{"compound": "aqueous conversion of [La(C6H4O2)(OH)(H2O)4] (distorted pentagonal bipyramidal, singlet, ligand bound by 2 phenolic O) to [La(C6H4O2)(OH)(H2O)3] (trigonal prismatic, singlet, ligand bound by 2 phenolic O)", "system": "balanced by liquid water; ligand, in any protonation state: catecholate", "method": "ωB97M-V/SMD//B3LYP-D4 with no outer waters", "remark": "not checked against measurements", "standard Gibbs energy change at 25 °C [kJ/mol]": -9.0}